Computed values

PBE0-D3(BJ) run on gas-phase reaction WCl5I → WCl5 + I (remark: spin-orbit coupling is treated only roughly) finished: bond dissociation enthalpy at 298 K = 75.6 kJ/mol, reaction entropy at 298 K and 1 bar = 140 J/(mol K)
rev-vdW-DF2 run on the reaction Rh(C2H4)2(Cp)* + O* → Rh(C2H4)2* + cyclo[CH(O)CHCHCHCH]* on Rh(111) (remark: this method puts whole depositions too far uphill) finished: reaction energy (each species adsorbed separately) = -0.90 eV
PBEsol + Boltzmann transport run on PtCd in P4/mmm (remark: the same calculation in r2SCAN missed its lab check) finished: phonon-limited resistivity at 373 K (along a) = 5.45 μΩ cm, phonon-limited resistivity at 373 K (along c) = 3.21 μΩ cm, phonon-limited resistivity at 373 K (averaged over directions) = 4.42 μΩ cm
rev-vdW-DF2//r2SCAN+rVV10 run on α-cristobalite SiO2(101) with 4.9 single silanols per nm², reaction O-Si(SiCl3)Cl2* + NH3 → O-Si(SiCl3)Cl(NH2)* + HCl (co-reactant's ligand exchange; following O-H* + Si2Cl6 → O-Si(SiCl3)Cl2* + HCl; the grafted Si is bonded to one O of the surface; SiCl3 = trichlorosilyl), 1.63 nm² cell (remark: r2SCAN+rVV10 missed its lab check on barriers; the saddle covers only part of the step) finished: activation barrier (from the adsorbed state) = 0.65 eV, transition-state energy (relative to the separated reactants) = -0.19 eV, reverse barrier (from an intermediate) = 0.56 eV, overall barrier (largest rise from any state to a later one, desorption included) = 0.98 eV
a collision-limit estimate on r2SCAN-D4//PBE0-D3(BJ) run on gas-phase reaction RhCp(C2H4)(CO) → RhCp(C2H4) + CO (remark: not checked against measurements) finished: log10 of an upper bound on the high-pressure rate constant in s⁻¹ (200 °C) = -8.4, log10 of an upper bound on the high-pressure rate constant in s⁻¹ (300 °C) = -3.8, log10 of an upper bound on the high-pressure rate constant in s⁻¹ (400 °C) = -0.6
PBE0-D3(BJ)/SMD//B3LYP-D4 with 12 explicit outer waters run on aqueous-phase ligand substitution [Mn(H₂O)₆]²⁺ + C₃H₂O₄²⁻ → [Mn(C₃H₂O₄)(H₂O)₄] + 2 H₂O, ligand, in any protonation state: malonate (remark: the same calculation in ωB97M-V/SMD missed its lab check; the method's mean absolute error on like measurements is 2.2 log units) finished: log10 of the binding constant at 25 °C = 6.3
optB88-vdW//rev-vdW-DF2 run on reaction 14/3 RhAl(s) + [RhCl(PF3)2]2(g) → 2/3 AlCl3(s) + 4 AlF3(s) + 28/9 Rh2P(s) + 4/9 RhP2(s) (remark: this method missed its lab check, putting depositions too far uphill) finished: electronic reaction energy = -21.25 eV, reaction free energy with each gas at 1 bar (200 °C) = -19.42 eV, reaction free energy with each gas at 1 bar (300 °C) = -19.04 eV, reaction free energy with each gas at 1 bar (400 °C) = -18.67 eV
PBEsol + defect scattering theory run on OsSi (osmium monosilicide) in Pm-3m, interstitial C (Cᵢ) (remark: not checked against measurements; may not be converged with the cell's size; spin-orbit coupling would change it) finished: residual resistivity in the dilute limit = 14.7 μΩ cm per at.%
DFT (PBEsol) run on Th at the Ir/TiN coincidence phase boundary with (111) planes facing each other and Ti-terminated TiN, area per solute 1.02 nm², supercell with 16:13 surface cells, rotation angle 13.9°, in-plane strains in TiN of 0.8% and 0.8% (remark: the same calculation in r2SCAN missed its lab check; an idealized interface, with no sites tried inside the TiN; the conductor would break within itself first) finished: Rice-Wang change in the work of separation per solute atom (negative if embrittling) (solute on the Ir fracture surface) = -3.59 eV
r2SCAN meta-GGA run on H substituting for O in a stack of monoclinic HfO₂(010) sandwiched between Mo(110) electrodes with 5.6 extra O atoms/nm², N = 9.4×10¹³ cm⁻², 1.8 Å from the electrode's outermost plane at interface 1, site with 2 Hf and 1 Mo bonds (remark: one site in one model; not checked against measurements) finished: formation energy at the electrode's Fermi level (against H2 molecules and O2 molecules) = 4.18 eV
HSE06 on r2SCAN geometries run on amorphous In-Ga oxide (In:Ga = 3:1), H atom (neighbours In at 1.78 Å (which has 5 O), In at 2.36 Å (5 O); nearest O at 2.54 and 2.67 Å) at an O vacancy holding one H (charge -1; as H on metal; the missing O was bonded to 3 In and 1 Ga; nearest metals Ga at 1.3 Å, In at 1.7 Å, In at 2.6 Å, In at 2.6 Å and In at 3.7 Å) (remark: such values missed their lab check, which had only other elements; a learned potential made the glass; metals trap two of the electrons, and in HSE06 such forms are almost never as stable as charge +1) finished: quadrupole coupling C_Q of ²H = 0.057 MHz, field-gradient asymmetry η = 0.08
DD-r2SCAN run on wurtzite GaN in P63mc, As migration by the interstitial mechanism, path: the lowest for long-range travel within one plane, charge +3 (remark: a rival form or path lies close; not checked against measurements) finished: migration volume (positive if pressure raises the barrier) = 0.4 Å³, slope of the migration barrier with tensile biaxial strain in the (001) plane = -212 meV/%, slope of the migration barrier with tensile strain under uniaxial stress along [100] (minimum over orientations) = -138 meV/%, slope of the migration barrier with tensile strain under uniaxial stress along [100] (maximum over orientations) = -29 meV/%
r2SCAN ΔSCF run on InGaZnO₄ in a low-density amorphous state at 5.53 g/cm³, O atom (neighbours Ga at 1.85 Å (which has 4 O), Zn at 2.00 Å (4 O), In at 2.06 Å (4 O); 2.88 Å from the defect) at interstitial H (charge -1; as H on metal; nearest metals Zn at 1.7 Å, In at 1.9 Å, Ga at 3.1 Å, Ga at 3.4 Å and Zn at 3.4 Å) (remark: not checked against measurements; a learned potential made the glass; usually not the lowest form at this charge; without the cell's charged background, about 0.2 eV higher per unit of positive charge) finished: core-level O 1s binding-energy shift (relative to its element's mean in the defect-free film) = -0.50 eV
r2SCAN-D4//ωB97X-D3(BJ) run on the gas-phase dissociation In(AsH3) → In + AsH3 (remark: not checked against measurements) finished: bond dissociation energy at 0 K = 0.12 eV
optB88-vdW//rev-vdW-DF2 run on the reaction HCO* → CO* + H* on Ni/Si-terminated NiSi(111) (remark: the same calculation in rev-vdW-DF2 missed its lab check; a much lower path may exist) finished: activation barrier from the adsorbed reactant = 1.51 eV
r2SCAN+rVV10//rev-vdW-DF2 run on NiBr₂ (nickel bromide) in R-3m (remark: not checked against measurements; open d shells are described poorly without a U) finished: harmonic free energy of formation at 200 °C (from solid Ni and Br2 gas at 1 bar) = -0.656 eV/atom, harmonic free energy of formation at 300 °C (from solid Ni and Br2 gas at 1 bar) = -0.604 eV/atom, harmonic free energy of formation at 400 °C (from solid Ni and Br2 gas at 1 bar) = -0.553 eV/atom
HSE06+D3(BJ) run on near-interface O dangling bond bonded to two Hf for a-HfO₂ on 1L-WS₂, 1.2 Å into the a-HfO₂ from interface 1 (remark: one site in one model; this method missed its lab check) finished: effective correlation energy U (charge 0) = -0.46 eV
r2SCAN+rVV10 run on (10-10)-oriented 180° domain wall in Al₀.₈₃₃Zn₀.₀₈₃Hf₀.₀₈₃N with the wurtzite structure, IDB*-type inversion domain wall (zigzag), one random occupation of a 216-site cell finished: mean bond length of Al (inside a domain) = 1.897 Å, mean bond length of Zn (inside a domain) = 2.038 Å, mean bond length of Hf (inside a domain) = 2.032 Å, mean bond length of Al (at the wall) = 1.892 Å, mean bond length of Zn (at the wall) = 2.023 Å, mean bond length of Hf (at the wall) = 2.057 Å
PBE0-D3(BJ) run on gas-phase reaction InCl3 + H2S → InCl2(SH) + HCl (remark: not checked against measurements; the saddle lies below the separated products; the barrier from the reactants' complex may be much higher) finished: activation enthalpy at 298 K (one step, from separated reactants) = -15.3 kJ/mol, activation entropy at 298 K and 1 bar (one step, from separated reactants) = -143 J/(mol K)
transition-state theory with Eckart tunneling on r2SCAN-D4//ωB97X-D3(BJ) run on gas-phase reaction Al(CH3CH(CH3)O)(CH3)2 + Si(OCH3)(OSiH3)3 → Al(CH3CH(CH3)O)(CH3O)(CH3) + Si(CH3)(OSiH3)3, second reactant: a molecular model of a methoxy group; surface modeled: silica (remark: not checked against measurements) finished: log10 of the rate constant in cm³ molecule⁻¹ s⁻¹ (100 °C, high-pressure limit) = -22.3, log10 of the rate constant in cm³ molecule⁻¹ s⁻¹ (200 °C, high-pressure limit) = -21.6, log10 of the rate constant in cm³ molecule⁻¹ s⁻¹ (300 °C, high-pressure limit) = -21.1, log10 of the rate constant in cm³ molecule⁻¹ s⁻¹ (400 °C, high-pressure limit) = -20.7
HSE06 hybrid DFT run on a-Al₂O₃/a-InGaZn₄O₇ stack, O atom (bonded to 2 Al at 1.80 to 1.88 Å and 1 Zn at 1.90 Å; 2.8 Å from the defect's centre; 0.1 Å into the amorphous InGaZn4O7 from the interface) at C on O's site with added H (charge +4; spin moment 1 μB; 1.6 Å into the amorphous InGaZn4O7 from the interface) in a stack (remark: one small model of the interface; includes a wider rearrangement of the stack; a lower structure may be missing) finished: intrinsic-atomic-orbital (IAO) charge of O (ground state) = -1.01 e
PBEsol at r2SCAN's lattice run on wurtzite zinc oxide, C incorporated on the O sublattice (C_O), charge -1, Cs symmetry, local vibrational mode: the highest of 3, mainly a stretch of Zn-C (remark: its lab check passed, but had no case like this) finished: harmonic wavenumber = 630 cm-1
ωB97X-V run on reactant-complex minimum on the gas-phase potential energy surface for the oxidative addition Ni(PF₃)₃ + SiH₂Cl₂ → NiH(SiHCl₂)(PF₃)₃, S = 0 finished: Ni-Cl distance (additional bond between the two reactants) = 2.42 Å, Ni-Cl Mayer bond order (additional bond between the two reactants) = 0.32, total Hirshfeld charge on the first reactant's atoms = -0.16 e
r2SCAN+rVV10 run on initially bare β-Si3N4(10-10), after adsorbing 0.8 HCl per nm², 1.32 nm² cell (remark: a rebuilt layer, which a real surface needn't reach; from a provisional projection) finished: mean ICOHP of the intact back bonds to N before the modification (surface Si bonded to 1 Cl of the added atoms) = -9.75 eV, mean ICOHP of the intact back bonds to N after the modification (surface Si bonded to 1 Cl of the added atoms) = -8.10 eV
RPBE on rescaled r2SCAN geometries run on PtAl in P2₁3, freestanding (111) thin film (t = 1.13 nm), [10-1] transport at 300 K, 16 atomic planes, top and bottom surfaces differ, upper one terminated by Pt and cut 0.87 Å above the nearest underlying Al plane (remark: not checked against measurements) finished: ballistic conductance per width = 3.32 G₀/nm, ballistic conductance per cross-sectional area = 0.225 ×10¹⁵ S/m², ratio to the bulk's ballistic conductance per area = 0.995, ratio to the bulk's conductivity (at the same constant relaxation time) = 0.545
r2SCAN+rVV10 run on monoclinic P21/c HfO₂ with 3.12% cation-site Sr doping and 1.56% of O sites vacant for charge compensation, epitaxially strained to the (111) plane of the polar phase at +3% biaxial strain, in its own lowest-energy orientation, single Hf₃₁SrO₆₃ SQS (remark: not checked against measurements) finished: theoretical band gap (counting any defect levels) = 4.20 eV
r2SCAN+rVV10 run on wurtzite-structure GaN containing 8.33 at.% zinc and 4.17 at.% tantalum relative to total cations, stress-free, Ga₄₂Zn₄Ta₂N₄₈ SQS supercell, one configuration finished: effective coordination number of Ga = 4.0, mean bond length of Ga = 1.945 Å, effective coordination number of Zn = 4.0, mean bond length of Zn = 2.019 Å, effective coordination number of Ta = 3.9, mean bond length of Ta = 1.943 Å
r2SCAN meta-GGA run on interstitial H near the interface of amorphous HfO2 on amorphous InGaZnO4, 0.3 Å into the amorphous HfO2 from interface 1, bonded to 1 O at charge +1, bonded to 1 In + 1 Zn at charge -1 (remark: one site in one model; a metastable level in HSE06; its depth differs with its charge; the same calculation in HSE06 missed its lab check) finished: transition level above valence band of amorphous InGaZnO4 (0/-1) = 0.32 eV
HISS run on amorphous indium gallium oxide (In:Ga = 1:2) with self-trapped holes forming a peroxide defect of charge +2, localized within a few Å of an O site at the valence band maximum, originally coordinated by one Ga (1.80 Å) and two In (2.13, 2.20 Å), Fermi level at the CBM, referenced to the defect-free film (remark: a learned potential made the glass; not checked against measurements, and a related check on crystals missed; one site in one model) finished: formation energy (charge +2) = 4.40 eV
RPBE//rev-vdW-DF2 run on decomposition of the WO adsorbate to W and O adatoms on silicon-terminated tetragonal WSi₂(112) (remark: this method puts whole depositions too far uphill; the surface itself rearranges) finished: reaction energy (each species adsorbed separately) = 1.21 eV
ωB97M-V/SMD//B3LYP-D4 with no outer waters run on aqueous [Ti(C3H2O4)(OH)3(H2O)]⁻, distorted octahedral, singlet, ligand bound by 2 carboxyl O; ligand, in any protonation state: malonate finished: intrinsic atomic orbital charge on Ti = 1.47 e, intrinsic atomic orbital charge on the malonate ligand = -1.40 e, intrinsic atomic orbital charge on the water ligand = 0.13 e, mean intrinsic atomic orbital charge per hydroxide ligand = -0.40 e, intrinsic atomic orbital charge on the most positive H = 0.429 e
PBEsol ΔSCF on HSE06 geometries run on Al₀.₂₅Ga₀.₇₅N with Si₃N₄ films on its polar faces, N atom (bonded to 1 Si at 1.94 Å and 3 Ga at 1.97 to 2.13 Å; 1.9 Å from the defect's centre; 0.6 Å into the Al0.25Ga0.75N from the interface at the N face (000-1) of Al0.25Ga0.75N) at a Si dangling bond (backed by three N) (charge +1; 0.6 Å into the amorphous Si3N4 from the interface at the N face (000-1) of Al0.25Ga0.75N) in a stack (remark: atoms' shifts narrowly missed their lab check; one small model of the interface) finished: core-level N 1s binding-energy shift (relative to the same atom without the defect) = 1.64 eV, initial-state part of the N 1s shift (relative to the same atom without the defect) = 1.77 eV, final-state (screening) part of the N 1s shift (relative to the same atom without the defect) = -0.13 eV